Relaxed structures from a DFT study of C2H5 adsorbed on Ru(0001) precovered with 5.9 Cl per nm²

They can include metastable forms and reference structures, such as a clean host or a free molecule. Learned potentials proposed many of the starting structures, and made any amorphous part.

A slab (C2Cl6H5Ru64), relaxed in rev-vdW-DF2 with the first 32 atoms held:
77
Lattice="10.8425 0 0 -5.4212 9.3898 0 0 0 22.5" pbc="T T F"
Ru 0 1.565 6
Ru 2.711 1.565 6
Ru 5.421 1.565 6
Ru 8.132 1.565 6
Ru -1.355 3.912 6
Ru 1.355 3.912 6
Ru 4.066 3.912 6
Ru 6.777 3.912 6
Ru -2.711 6.26 6
Ru 0 6.26 6
Ru 2.711 6.26 6
Ru 5.421 6.26 6
Ru -4.066 8.607 6
Ru -1.355 8.607 6
Ru 1.355 8.607 6
Ru 4.066 8.607 6
Ru 1.355 0.783 8.138
Ru 4.066 0.783 8.138
Ru 6.777 0.783 8.138
Ru 9.487 0.783 8.138
Ru 0 3.13 8.138
Ru 2.711 3.13 8.138
Ru 5.421 3.13 8.138
Ru 8.132 3.13 8.138
Ru -1.355 5.477 8.138
Ru 1.355 5.477 8.138
Ru 4.066 5.477 8.138
Ru 6.777 5.477 8.138
Ru -2.711 7.825 8.138
Ru 0 7.825 8.138
Ru 2.711 7.825 8.138
Ru 5.421 7.825 8.138
Ru 5.426 1.549 10.269
Ru -0.001 1.562 10.262
Ru 2.719 1.564 10.262
Ru 8.137 1.565 10.264
Ru -1.345 3.91 10.273
Ru 1.368 3.904 10.266
Ru 4.063 3.929 10.279
Ru 6.782 3.922 10.268
Ru 5.413 6.246 10.281
Ru -2.705 6.256 10.265
Ru -0.007 6.258 10.273
Ru 2.733 6.258 10.275
Ru -4.052 8.607 10.264
Ru -1.353 8.604 10.276
Ru 1.36 8.603 10.268
Ru 4.058 8.598 10.269
Ru 1.34 0.775 12.311
Ru 4.04 0.79 12.328
Ru 6.792 0.797 12.32
Ru 9.504 0.772 12.315
Ru 0.01 3.142 12.314
Ru 2.725 3.086 12.333
Ru 5.446 3.139 12.298
Ru 8.121 3.115 12.313
Ru 1.361 5.442 12.301
Ru -1.362 5.468 12.349
Ru 6.795 5.502 12.333
Ru -2.703 7.804 12.32
Ru 0.029 7.844 12.324
Ru 2.673 7.824 12.346
Ru 5.403 7.841 12.308
Ru 4.072 5.474 12.398
Cl 10.782 0.039 14.261
Cl 6.873 2.407 14.282
Cl 0.155 4.518 14.304
Cl -2.935 6.426 14.323
Cl 3.283 1.841 14.38
Cl 1.306 7.97 14.382
C 4.06 5.229 14.556
H 4.736 4.381 14.751
H 3.038 4.868 14.754
H 3.736 7.248 15.348
H 5.435 6.725 15.37
C 4.398 6.384 15.484
H 4.28 6.045 16.53

A slab (C2Cl6H5Ru64), relaxed in rev-vdW-DF2 with the first 32 atoms held:
77
Lattice="10.8425 0 0 -5.4212 9.3898 0 0 0 22.5" pbc="T T F"
Ru 0 1.565 6
Ru 2.711 1.565 6
Ru 5.421 1.565 6
Ru 8.132 1.565 6
Ru -1.355 3.912 6
Ru 1.355 3.912 6
Ru 4.066 3.912 6
Ru 6.777 3.912 6
Ru -2.711 6.26 6
Ru 0 6.26 6
Ru 2.711 6.26 6
Ru 5.421 6.26 6
Ru -4.066 8.607 6
Ru -1.355 8.607 6
Ru 1.355 8.607 6
Ru 4.066 8.607 6
Ru 1.355 0.783 8.138
Ru 4.066 0.783 8.138
Ru 6.777 0.783 8.138
Ru 9.487 0.783 8.138
Ru 0 3.13 8.138
Ru 2.711 3.13 8.138
Ru 5.421 3.13 8.138
Ru 8.132 3.13 8.138
Ru -1.355 5.477 8.138
Ru 1.355 5.477 8.138
Ru 4.066 5.477 8.138
Ru 6.777 5.477 8.138
Ru -2.711 7.825 8.138
Ru 0 7.825 8.138
Ru 2.711 7.825 8.138
Ru 5.421 7.825 8.138
Ru 5.426 1.55 10.269
Ru -0.001 1.561 10.263
Ru 2.719 1.564 10.262
Ru 8.137 1.565 10.264
Ru -1.345 3.91 10.273
Ru 1.368 3.904 10.266
Ru 4.063 3.929 10.279
Ru 6.782 3.923 10.268
Ru 5.413 6.246 10.28
Ru -2.705 6.256 10.265
Ru -0.007 6.258 10.273
Ru 2.733 6.257 10.276
Ru -4.052 8.608 10.264
Ru -1.353 8.604 10.276
Ru 1.36 8.603 10.268
Ru 4.058 8.598 10.269
Ru 1.34 0.775 12.311
Ru 4.04 0.79 12.328
Ru 6.792 0.797 12.32
Ru 9.503 0.772 12.315
Ru 0.01 3.142 12.314
Ru 2.725 3.086 12.333
Ru 5.447 3.139 12.299
Ru 8.121 3.115 12.313
Ru 1.361 5.442 12.302
Ru -1.362 5.468 12.348
Ru 6.795 5.502 12.333
Ru -2.703 7.804 12.32
Ru 0.029 7.844 12.324
Ru 2.673 7.824 12.346
Ru 5.402 7.841 12.308
Ru 4.071 5.473 12.398
Cl 10.782 0.038 14.261
Cl 6.872 2.408 14.282
Cl 0.15 4.52 14.303
Cl -2.94 6.429 14.325
Cl 3.283 1.841 14.38
Cl 1.306 7.968 14.382
C 4.057 5.228 14.557
H 4.735 4.382 14.751
H 3.035 4.865 14.755
H 5.429 6.724 15.373
H 3.73 7.246 15.352
C 4.392 6.382 15.486
H 4.275 6.042 16.533

A slab (C2Cl6H5Ru64), relaxed in rev-vdW-DF2 with the first 32 atoms held:
77
Lattice="10.8425 0 0 -5.4212 9.3898 0 0 0 22.5" pbc="T T F"
Ru 0 1.565 6
Ru 2.711 1.565 6
Ru 5.421 1.565 6
Ru 8.132 1.565 6
Ru -1.355 3.912 6
Ru 1.355 3.912 6
Ru 4.066 3.912 6
Ru 6.777 3.912 6
Ru -2.711 6.26 6
Ru 0 6.26 6
Ru 2.711 6.26 6
Ru 5.421 6.26 6
Ru -4.066 8.607 6
Ru -1.355 8.607 6
Ru 1.355 8.607 6
Ru 4.066 8.607 6
Ru 1.355 0.783 8.138
Ru 4.066 0.783 8.138
Ru 6.777 0.783 8.138
Ru 9.487 0.783 8.138
Ru 0 3.13 8.138
Ru 2.711 3.13 8.138
Ru 5.421 3.13 8.138
Ru 8.132 3.13 8.138
Ru -1.355 5.477 8.138
Ru 1.355 5.477 8.138
Ru 4.066 5.477 8.138
Ru 6.777 5.477 8.138
Ru -2.711 7.825 8.138
Ru 0 7.825 8.138
Ru 2.711 7.825 8.138
Ru 5.421 7.825 8.138
Ru 0.022 1.555 10.256
Ru 2.701 1.552 10.287
Ru 5.428 1.561 10.271
Ru 8.128 1.558 10.264
Ru -1.351 3.914 10.26
Ru 1.358 3.906 10.267
Ru 4.071 3.896 10.268
Ru 6.78 3.913 10.257
Ru -2.707 6.255 10.271
Ru 0.001 6.253 10.267
Ru 2.701 6.265 10.27
Ru 5.436 6.265 10.274
Ru -4.064 8.619 10.293
Ru -1.356 8.612 10.269
Ru 1.361 8.605 10.278
Ru 4.071 8.6 10.267
Ru 4.102 0.799 12.337
Ru 6.751 0.779 12.333
Ru 9.499 0.796 12.307
Ru -0.012 3.108 12.32
Ru 2.694 3.142 12.325
Ru 8.151 3.123 12.304
Ru 5.459 3.153 12.325
Ru 6.771 5.447 12.325
Ru -1.348 5.484 12.317
Ru 1.365 5.451 12.322
Ru 4.05 5.468 12.286
Ru -2.703 7.801 12.327
Ru -0.006 7.796 12.311
Ru 2.739 7.84 12.335
Ru 5.389 7.831 12.338
Ru 1.389 0.766 12.402
Cl -1.37 2.394 14.261
Cl 2.536 4.657 14.276
Cl -1.371 6.885 14.289
Cl 5.466 0.679 14.386
Cl 6.051 4.399 14.379
Cl 4.036 7.802 14.386
C 1.56 0.437 14.543
H -3.241 8.93 14.708
H 0.526 0.147 14.783
H 3.041 1.887 15.274
H 1.353 2.432 15.412
C 2.011 1.555 15.469
H 1.979 1.19 16.512
